Calculations on In₅AgSe₈ (#111) with HSE06 + SOC yield a ni(900 K) of 4.5e+16 per cm³.

Calculations on La2ZrS5 (Pnma) with r²SCAN + SOC yield a ni(900 K) of 1.2e+16 per cm³.